Simulation summary

| Crystal | Space group | System | Theory | Remark | Isotropic ⁷⁵As hyperfine coupling a [MHz] | Axial ⁷⁵As hyperfine coupling b (A∥ = a + 2b) [MHz] |
|---|---|---|---|---|---|---|
| zinc-blende GaAs | F-43m, #216 | N_As-S_As associate, charge 0, spin 1/2, about Cs symmetry, nucleus: As with 4 Ga at 2.44 to 2.55 Å, 2.55 Å from the atom with the most spin, mean of 2 alike | DD-PBE0 on HSE06 geometries | this charge is never the stable one; probably depends on the cell's size; the isotropic part lacks core polarization | 143 | 12.6 |